Simulation summary

[RPBE on r2SCAN geometries] Cu (space group Fm3̄m), yttrium impurity atoms dissolved (remark: the same calculation in r2SCAN missed its lab check on differences between solutes): equilibrium activation enthalpy of vacancy-assisted diffusion, with its most stable site as the zero of energy = 1.08 eV
[DFT-r2SCAN] W (space group Pm-3n), dissolved Be (remark: this method missed its lab check on differences between solutes): equilibrium activation enthalpy of vacancy-assisted diffusion, with its most stable site as the zero of energy = 6.34 eV
[RPBE on r2SCAN geometries] Al (space group Fm-3m), dissolved Sb (remark: the same calculation in r2SCAN missed its lab check on differences between solutes): equilibrium activation enthalpy of vacancy-assisted diffusion, with its most stable site as the zero of energy = 0.85 eV
[RPBE on r2SCAN geometries] Ta (space group Im-3m), dissolved Li (remark: the same calculation in r2SCAN missed its lab check on differences between solutes): equilibrium activation enthalpy of vacancy-assisted diffusion, with its most stable site as the zero of energy = 3.50 eV